a dielectric-dependent hybrid + spin-orbit coupling gives the interface of YInO$_3$ with BaTiO$_3$ grown on LaScO$_3$(001) (remark: this method failed a lab check: barrier for electrons) a CBM of BaTiO$_3$ relative to YInO$_3$ of -1.484 eV.
r²SCAN predicts that Ga in place of Si at the interface of SiO2 on Si(111), graded model (0.49×10¹⁴ per cm²) (remark: an idealized interface; this method failed its lab check) has an E$_{seg}$ (from bulk Si) of -0.01 eV.
r2SCAN+rVV10 gives a monoclinic Pd$_7$Se$_2$(100)/hexagonal Li$_3$P(0001) stack (remark: this method failed a lab check: work of separation) a work of separation of 1.57 J m⁻².
r2SCAN with HSE06 band edges gives Lu on Ga2AsSb(001) (remark: this method failed a lab check: a barrier's change between two contacts on one III–V crystal; this method failed a lab check: a barrier's change between two nitrides or other such compounds on Si or Ge) a Schottky barrier to the conduction band of -0.26 eV and a Schottky barrier to the valence band of 0.67 eV.
r2SCAN with hybrid band edges predicts that the 1L WSe$_2$–a-Hf$_{0.6}$Si$_{0.4}$O$_{1.22}$N$_{0.52}$ interface (remark: a learned potential made the glass; this method failed its lab check) has a CBM of Hf$_{0.6}$Si$_{0.4}$O$_{1.22}$N$_{0.52}$ relative to WSe$_2$ of 1.407 eV and a VBM of WSe$_2$ relative to Hf$_{0.6}$Si$_{0.4}$O$_{1.22}$N$_{0.52}$ of 1.985 eV.
r2SCAN with hybrid band edges gives the GaAs–a-ScYO$_3$ interface (remark: a learned potential made the glass; this method failed its lab check) a CBM of ScYO$_3$ relative to GaAs of 1.912 eV and a VBM of GaAs relative to ScYO$_3$ of 2.736 eV.
r2SCAN+rVV10 gives tetragonal AlInP$_2$(112) [zincblende (110)] covered by zinc-blende BeTe(110) (remark: not checked against measurements) a VBM of BeTe relative to AlInP$_2$ of 0.45 eV and a CBM of BeTe relative to AlInP$_2$ of 0.68 eV.
r2SCAN+rVV10 predicts that a β-K$_2$SO$_4$(001)/chalcopyrite CaGeN$_2$(100) stack has a work of separation of 0.82 J m⁻², a minimum atom–atom distance between film and substrate of 2.40 Å and an interfacial dipole of -2.60 eV.
r2SCAN+rVV10 predicts that a cubic NiAl(110)/bcc Mo(110) stack has a work of separation of 4.20 J m⁻², a minimum atom–atom distance between film and substrate of 2.59 Å and a contact potential difference of 0.09 eV.
r2SCAN with hybrid band edges gives the 1L WS$_2$–a-SiO$_2$ interface (remark: a learned potential made the glass; this method failed its lab check) a CBM of SiO$_2$ relative to WS$_2$ of 3.15 eV and a VBM of WS$_2$ relative to SiO$_2$ of 4.59 eV.
dielectric-dependent PBE0 predicts that the SiGe–a-Sc$_{0.7}$Tb$_{0.3}$O$_{1.5}$ interface (remark: a learned potential made the glass; this method failed its lab check; 4f levels left out) has a calculated dielectric film band gap (E$_g$) of 5.734 eV.
r2SCAN+rVV10 gives Pb(111) deposited on N-ended Ta$_2$N(11$\bar{2}$1) a work of separation of 0.94 J m⁻², an effective work of adhesion min(W$_{sep}$, 2γ_metal) of 0.93 J m⁻², a contact angle θ of 0 deg and a film–substrate separation of 2.08 Å.